Computed values

- CaLu2O4 [Fd-3m], ion: Ca, by: vacancy, directions: 3: PBEsol (on a learned potential's structures, which DFT didn't relax again where its forces were small, with any size correction from that potential's own relaxations) migration barrier for Ca by vacancies in all three directions 0.41 eV